Simulation summary

Task: estimate the v2-sregTM result for Mo3Cr3ZrP4 (P-6m2, hexagonal).
Answer: computed bandgap 0.00 eV

Q: What does HSE06 give for Ir2Mo5Nb (P-4m2, tetragonal)?
A: The density of states within about 0.4 eV of the Fermi energy is 0.836 states/eV per atom.

Task: estimate the MACE-MPA-0 (machine-learned potential) result for WYO4 (Cmmm, orthorhombic).
Answer: G_Hill 68.88 GPa, Young's modulus (Voigt–Reuss–Hill average) 181.9 GPa, polycrystalline Poisson's ratio ν (Hill average) 0.321, longitudinal sound velocity vl (polycrystalline) 6.179 km s⁻¹, shear sound speed (polycrystalline) 3.175 km s⁻¹ and Debye temperature ΘD from the average sound velocity 443.1 K

Task: estimate the r²SCAN result for Ni(As) (site 1 of 3) in Mo4As3P (Pm, monoclinic) (1/12 substitution).
Answer: density of states within about 0.4 eV of the Fermi energy 0.589 states/eV per atom

Q: What does PET-OMat-S (machine-learned potential) give for Ga3ZnCo4 (110) (P4/mmm, tetragonal) (thickness t = 6.0 Å)?
A: The specific surface energy is 1.52 J m⁻².

Q: What does r²SCAN give for Pb3AlCa8Ba4 (Cm, monoclinic)?
A: The ρ is 3.899 g/cm3, the mean NN distance is 3.350 Å, the lattice parameter a is 10.61 Å, the lattice parameter b is 17.97 Å, the c is 7.281 Å and the β angle of the conventional unit cell is 111.4 degrees.

Task: estimate the HSE06 result for beta-manganese(II) pyrovanadate (C2/m, monoclinic).
Answer: net magnetic moment μ 0.91 μB/atom

Task: estimate the PBEsol result for Ir substituting for Pt in LaPtAl (Pnma) (1 in 8).
Answer: density of states within about 0.4 eV of the Fermi energy 0.525 states/eV per atom

Task: estimate the HSE06 result for B(Si) (next to 4 Si) in GeSi2 (Pmna, orthorhombic) (1/16 substitution) (remark: doubtful: the k-points may have missed a band edge, or a crossing of bands).
Answer: computed maximum gap around the Fermi energy 0.897 eV

Q: What does PBEsol give for Cr(Cu) in L12 Cu3Pt (1/24 substitution)?
A: The density of states within about 0.4 eV of the Fermi energy is 0.477 states/eV per atom, the spin polarization ratio near the Fermi energy is 17.79 %, the total spin moment per cell is 2.982 μB and the largest atomic spin magnetic moment is 2.678 μB.

Q: What does EV93 give for GaCuNiRh (110) (F-43m, cubic) (thickness t = 8.2 Å)?
A: The E_vac − EF is 4.24 eV.

Q: What does optPBE-vdW give for v(Al) (q = 0) (site 5 of 5) in Al5Ru8Ti3 (I4mm, tetragonal) (pure-element reservoirs, 32-atom supercell) (remark: doubtful: it includes the strain energy of another functional's geometry)?
A: The E_form is 3.93 eV.

Task: estimate the PBEsol result for Sr(i) (q = 0) in Bi5ZnSr8 (I-4, tetragonal) (pure-element reservoirs, 28-atom supercell) (remark: doubtful: a label or description may not fit the structure that was computed).
Answer: E_form 0.97 eV

Task: estimate the r²SCAN result for Cd2SeTe (I-42d, tetragonal).
Answer: compression modulus 46 GPa

Task: estimate the HSE06 result for Mo2NbTi (P4/mmm, tetragonal).
Answer: density of states within about 0.4 eV of the Fermi energy 1.007 states/eV per atom

Q: What does mBEEF give for the (110) surface of MgY2 (P4/mmm) (10.3 Å film) (remark: doubtful: it includes the strain energy of another functional's geometry)?
A: The specific surface energy is 0.93 J m⁻².

Q: What does r²SCAN give for La4Zn4SiGe3 (Imm2)?
A: The volume per atom is 23.0 Å^3/atom.

Q: What does MACE-MPA-0 (machine-learned potential) give for GaIn6Mg2 (Immm, orthorhombic) (remark: doubtful: the cell and its end members may not have kept one structure)?
A: The excess enthalpy over a mechanical mixture of I4/mmm Mg8Ga and I4/mmm In8Ga is -26.81 meV per atom.

Task: estimate the WC result for AgBa2LiP2 (11-20) (P-6m2, hexagonal) (thickness t = 11.1 Å) (remark: doubtful: it includes the strain energy of another functional's geometry).
Answer: specific surface energy 0.81 J m⁻²

Task: estimate the PBEsol result for Sc5S2 (001) (C2/c, monoclinic) (thickness t = 6.2 Å).
Answer: specific surface energy 1.33 J m⁻²

Q: What does HSE06 give for BiYO4 (001) (P2/c, monoclinic) (thickness t = 10.9 Å)?
A: The electron affinity is 5.68 eV.

Q: What does r2SCAN+rVV10 give for v(Ti) (q = 0) in TiYNO2 (I212121, orthorhombic) (pure-element reservoirs, 40-atom supercell)?
A: The E_form is 8.67 eV.

Task: estimate the r2SCAN+D3(BJ) result for Ga3InSe4 (P2/m, monoclinic).
Answer: heat of formation -0.66 eV/atom

Q: What does MS-PBEl give for the (100) surface of Co4Ni (C2/m) (3.5 Å film)?
A: The E_vac − EF is 4.43 eV.